PBEsol run on Si: the Si(001) surface with 2 O and 4 H added, and 2 Si removed, structure a87f78 finished: energy from the start = -5.12 eV